DFT results

According to GGA-PBEsol, CsTiO6Br in P312, no. 149 has an electron band mass of 0.71 m_0.
According to TASK, MgAl2SeS2Te in P1, no. 1 has an electron band mass of 0.42 m_0.
At the HSE level, chalcopyrite lithium thioindate in I-42d, no. 122 shows an electron band mass of 0.31 m_0.
According to AM05, CaZr2TeO8 in Cmmm, no. 65 has an electron band mass of 0.79 m_0.
At the r²SCAN level, Ca3MgSe4 in Pm-3m, no. 221 shows an electron band mass of 0.21 m_0.
According to HLE17, SrSnSb2O8 in C2/m, no. 12 has an electron band mass of 0.48 m_0.
At the HSE level, MgPdO3 in R-3 shows an electron band mass of 1.67 m_0.
At the optB88-vdW level, AlGa2SbO7 in Cm, no. 8 shows an electron band mass of 0.34 m_0.
At the r2SCAN+D4 level, Ga3TeSe2 in Cm, no. 8 shows an electron band mass of 0.31 m_0.
At the GGA-PBEsol level, CaSiO2S in P4mm shows an electron band mass of 0.31 m_0.
According to r²SCAN, Hf2N2Se in Immm, no. 71 (remark: doubtful) has an electron band mass of 0.45 m_0.
According to GGA-PBEsol, In2Ga3AlP6 in P-4m2 has an electron band mass of 0.12 m_0.
According to HLE16, Ag2ZnSiS3Se in Cm, no. 8 has an electron band mass of 0.30 m_0.
At the r²SCAN level, HfHgS2 in P3m1 shows an electron band mass of 0.48 m_0.
At the rev-vdW-DF2 level, TaNb2Se6H3 in Cm, no. 8 (remark: doubtful) shows an electron band mass of 0.64 m_0.
According to GGA-PBEsol, Ca2ZrTiN4 in P4mm, no. 99 (remark: doubtful) has an electron band mass of 0.29 m_0.
At the HLE17 level, NaIn3Sb2Te2 in P-4m2, no. 115 shows an electron band mass of 0.07 m_0.
According to LDA, CsRb3Se2 in P-4m2, no. 115 has an electron band mass of 0.30 m_0.
At the r2SCAN-L level, Sn2GeSiO8 in Cmm2 shows an electron band mass of 0.26 m_0.
At the r2SCAN+D3(BJ) level, NaAsS2 in Cc, no. 9 shows an electron band mass of 0.57 m_0.
At the r²SCAN level, InB4NAs4 in R3m, no. 160 shows an electron band mass of 0.23 m_0.
According to r²SCAN, NaAcPb2Se2S2 in Imm2 has an electron band mass of 0.18 m_0.
At the GGA-PBEsol level, Na3TlI4 in Cmmm, no. 65 (remark: doubtful) shows an electron band mass of 0.46 m_0.
According to LDA, Ta3NbCo4Ge4 in P-43m, no. 215 has an electron band mass of 1.52 m_0.
At the r²SCAN level, Ca2BiInS5 in Cmc21, no. 36 shows an electron band mass of 0.31 m_0.
At the HISS level, RbLiTeBr6 in P312 shows an electron band mass of 1.52 m_0.
According to MGGAC, Ga5NP4 in I-4, no. 82 (remark: doubtful) has an electron band mass of 0.36 m_0.
According to HISS, In2Ge2S7 in C2/m (remark: doubtful: it relaxed to a cell whose proportions differ from the given one's by over 8%) has an electron band mass of 0.16 m_0.
According to GGA-PBEsol, CsNaMg2As2 in P4mm, no. 99 has an electron band mass of 0.13 m_0.
At the HISS level, Pb6HgSe3Te4 in R3m, no. 160 shows an electron band mass of 0.62 m_0.
According to TM, MgHfIrIn in F-43m has an electron band mass of 1.06 m_0.
At the r²SCAN level, LaTi2TaO8 in I-4m2, no. 119 shows an electron band mass of 1.11 m_0.